Calculations on an O vacancy with added N near the interface of amorphous HfO2 on amorphous In2O3 (2.0 Å into the amorphous HfO2 from interface 1) with HSE (remark: one site in one model; a metastable level; includes a wider rearrangement of the stack; this method missed its lab check) yield a transition level above valence band of amorphous In2O3 (+2/+1) of 2.00 eV.